First-principles data

When the band of the O-H stretch of hydrogen-bonded OH bonded to two Hf (the higher in wavenumber of 2 such; one mode per cell) at the reacting site after the step O-HfCl3* + H2O → O-HfCl2(OH)* + HCl (earlier: HfCl4 binds at O-H and loses Cl as HCl) on amorphous HfO2 with 6.7 OH/nm² (computational cell 1.2 nm² in area) is calculated with r2SCAN+rVV10 (remark: such values missed their lab check in r2SCAN+rVV10; one small patch, and a learned potential made the glass; the product may have lower forms), the ω_harm is 3601 cm⁻¹ and the ω_harm (D in place of H) is 2621 cm⁻¹.